CaZrCo4Si4(010) surface (space group C2/m), 3.8 Å film by PW91 => average DOS within approximately ±0.2 eV of the Fermi level 1.075 states/eV per atom
VRuO4(010) surface (space group Cmmm), 10.0 Å film by PBE => average DOS within approximately ±0.2 eV of the Fermi level 0.754 states/eV per atom
MgAl2Si2(11-20) surface (space group P-3m1), 6.1 Å film by PBEsol => average DOS within approximately ±0.2 eV of the Fermi level 0.328 states/eV per atom
YNi, film with its surfaces parallel to the (001) planes, about 11 Å thick, with Al for the outermost Ni by PBE => average DOS within approximately ±0.2 eV of the Fermi level 1.001 states/eV per atom
NiAs-type VP (space group P63/mmc) by PW91 => average DOS within approximately ±0.2 eV of the Fermi level 0.613 states/eV per atom
hcp Os(10-10) surface, 11.8 Å film by r2SCAN => average DOS within approximately ±0.2 eV of the Fermi level 0.825 states/eV per atom
In2GaAs2Sb (space group P3m1) by PBE => average DOS within approximately ±0.2 eV of the Fermi level 0.076 states/eV per atom
ScB2, film with its surfaces parallel to the (11-20) planes, about 11 Å thick, with Hf for the outermost Sc by PBEsol => average DOS within approximately ±0.2 eV of the Fermi level 0.417 states/eV per atom
Cu(111) surface (space group Fm-3m), 8.2 Å film by LDA => average DOS within approximately ±0.2 eV of the Fermi level 0.328 states/eV per atom
TiGeSi (space group C2/c) by r2SCAN => average DOS within approximately ±0.2 eV of the Fermi level 0.336 states/eV per atom
FeTi2S4(001) surface (space group C2/m), 5.1 Å film by AM05 (remark: doubtful) => average DOS within approximately ±0.2 eV of the Fermi level 0.712 states/eV per atom
In (space group I-43d) by LDA => average DOS within approximately ±0.2 eV of the Fermi level 0.525 states/eV per atom
TiTaSi2(11-20) surface (space group R-3m), 3.6 Å film by PBE => average DOS within approximately ±0.2 eV of the Fermi level 0.629 states/eV per atom
fcc Ru(001) surface, 3.7 Å film by PBE (remark: doubtful) => average DOS within approximately ±0.2 eV of the Fermi level 1.975 states/eV per atom
rocksalt HoS(110) surface, 3.9 Å film by PBE (remark: doubtful) => average DOS within approximately ±0.2 eV of the Fermi level 1.978 states/eV per atom
TaV(100) surface (space group Cmmm), 8.0 Å film by PBEsol => average DOS within approximately ±0.2 eV of the Fermi level 1.134 states/eV per atom
ZrTi2C3(10-10) surface (space group P-3m1), 5.5 Å film by PBE => average DOS within approximately ±0.2 eV of the Fermi level 0.792 states/eV per atom
RuNi(100) surface (space group C2/m), 16.7 Å film by LDA => average DOS within approximately ±0.2 eV of the Fermi level 1.227 states/eV per atom
ordered Ta0.5Nb1.5Mo(11-20) surface (space group P-3m1), 9.1 Å film by PBE (remark: doubtful) => average DOS within approximately ±0.2 eV of the Fermi level 0.967 states/eV per atom
NiFe (space group Pmma), (001) surface, 8.6 Å film by PBEsol => average DOS within approximately ±0.2 eV of the Fermi level 0.775 states/eV per atom, spin polarization around the Fermi energy -54.02 %, largest on-site spin moment 2.793 μB
SrNi2As2(100) surface (space group I4/mmm), 6.2 Å film by PBE => average DOS within approximately ±0.2 eV of the Fermi level 0.791 states/eV per atom
Hf4AgCu (space group C2/m), (100) surface, 22.7 Å film by LDA => average DOS within approximately ±0.2 eV of the Fermi level 0.938 states/eV per atom
rock-salt VC (space group Fm-3m), (001) surface, 8.3 Å film by PBEsol => average DOS within approximately ±0.2 eV of the Fermi level 0.602 states/eV per atom
TiCrP (space group P-62m) by r2SCAN => average DOS within approximately ±0.2 eV of the Fermi level 0.505 states/eV per atom